DFT results

Compound, Space group, Case, Theory, Remark, Result
Hf1 O6 Pb2 Zr1, P4/mmm, -, SevenNet-l3i5 (machine-learned potential), -, frequency of the lowest Γ-point optical mode (negative values denote imaginary frequencies) -153.0 cm⁻¹
HgCdSeTe, P3m1, on the lattice of HgZnSeTe, MACE-MPA-0 (machine-learned potential), -, frequency of the lowest Γ-point optical mode (negative values denote imaginary frequencies) 18.57 cm⁻¹
WZ InAs, -, "ε_biax = +1% in the (0001) plane, all other strains zero", SevenNet-0 (machine-learned potential), -, frequency of the lowest Γ-point optical mode (negative values denote imaginary frequencies) 44.43 cm⁻¹
Na4AsBr, I4/mmm, -2% biaxial strain in the (001) plane, vdW-DF-C09, -, frequency of the lowest Γ-point optical mode (negative values denote imaginary frequencies) 40.84 cm⁻¹
Fe1 H4 Li1, Cmmm, -, DFT (PBE), -, frequency of the lowest Γ-point optical mode (negative values denote imaginary frequencies) -558.1 cm⁻¹
Ta1 Zr1, Cmmm, -, DFT (PBEsol), -, frequency of the lowest Γ-point optical mode (negative values denote imaginary frequencies) 26.89 cm⁻¹
CaMg2Bi2, P-3m1, -0.5% uniaxial strain along [1-100], PET-OMat-S (machine-learned potential), -, frequency of the lowest Γ-point optical mode (negative values denote imaginary frequencies) 52.43 cm⁻¹
Na2 Nb1 O6 Ta1, R3, -, MACE-MPA-0 (machine-learned potential), -, frequency of the lowest Γ-point optical mode (negative values denote imaginary frequencies) 89.10 cm⁻¹
SiSn, Fmmm, -, PET-OMat-S (machine-learned potential), -, frequency of the lowest Γ-point optical mode (negative values denote imaginary frequencies) 75.06 cm⁻¹
Zn3S2Te, P3m1, -, Stillinger-Weber (force field), -, frequency of the lowest Γ-point optical mode (negative values denote imaginary frequencies) 68.45 cm⁻¹
Sn3Si5, P-43m, -, DFT (PBE), -, frequency of the lowest Γ-point optical mode (negative values denote imaginary frequencies) 69.59 cm⁻¹
Co7Cu3, Amm2, -, MEAM (force field), -, frequency of the lowest Γ-point optical mode (negative values denote imaginary frequencies) 78.32 cm⁻¹
Se1 Te1 W1, -, "sheet, in-plane strain: +1.5%, biaxial", DFT (PBEsol), -, frequency of the lowest Γ-point optical mode (negative values denote imaginary frequencies) 78.66 cm⁻¹
Co2 Ni3 Pd2 Pt1, Pmm2, -, EAM (force field), -, frequency of the lowest Γ-point optical mode (negative values denote imaginary frequencies) 100.3 cm⁻¹
1T-SnSe2, P-3m1, -3% uniaxial strain along [1-100], SevenNet-0+D3(BJ) (machine-learned potential), -, frequency of the lowest Γ-point optical mode (negative values denote imaginary frequencies) 118.3 cm⁻¹
Cd1 Cl1 H1 O1, P63mc, [11-20] axis strained uniaxially by +1.2%, DFT (PBE), -, frequency of the lowest Γ-point optical mode (negative values denote imaginary frequencies) 11.26 cm⁻¹; mean electronic dielectric constant ε_∞ 3.477; long-wavelength index of refraction (isotropic average) 1.865
Au1 Hf2, I4/mmm, cell parameters taken from Hf2Cu, DFT (PBEsol), -, frequency of the lowest Γ-point optical mode (negative values denote imaginary frequencies) 110.1 cm⁻¹
LaNbC2, P4/mmm, -, MACE-MPA-0 (machine-learned potential), -, frequency of the lowest Γ-point optical mode (negative values denote imaginary frequencies) -277.5 cm⁻¹
As1 La1 Li3 P1, P3m1, -, SevenNet-0 (machine-learned potential), -, frequency of the lowest Γ-point optical mode (negative values denote imaginary frequencies) 93.04 cm⁻¹
hcp Sc, -, "ε_biax = +2.25% in the (10-10) plane, all other strains zero", DFT (PBEsol), -, frequency of the lowest Γ-point optical mode (negative values denote imaginary frequencies) 129.9 cm⁻¹
cubic BaZrO3, Pm-3m, -, DFT (PBE), -, frequency of the lowest Γ-point optical mode (negative values denote imaginary frequencies) 93.98 cm⁻¹
Fe3 Mn1, Pm-3m, -, DFT (PBEsol), doubtful, frequency of the lowest Γ-point optical mode (negative values denote imaginary frequencies) 150.9 cm⁻¹
Al2 In1 N4 Y1, Cm, -, DFT (PBE), -, frequency of the lowest Γ-point optical mode (negative values denote imaginary frequencies) -174.4 cm⁻¹; mean electronic dielectric constant ε_∞ 7.788; long-wavelength index of refraction (isotropic average) 2.791
cubic Laves phase LuCo2, Fd-3m, -, DFT (PBEsol), -, frequency of the lowest Γ-point optical mode (negative values denote imaginary frequencies) 115.2 cm⁻¹